Formula & Space group & Case & Theory & Remark & Slope of the formation energy with tensile biaxial strain in the (001) plane (charge -2, Fermi level at the valence band top) [meV/%] & Slope of the formation energy with tensile strain under uniaxial stress along [100] (charge -2, Fermi level at the valence band top) [meV/%] \\
\hline
ordered Hf$_{0.5}$Zr$_{0.5}$O$_{2}$ & Pc & iron dopant on a hafnium site (Fe$_\text{Hf}$), ordered phase of the alloy, minimum-energy defect configuration at each q & HSE06 & the supercell may bias an open shell's anisotropy; not checked against measurements & -38 & 29 \\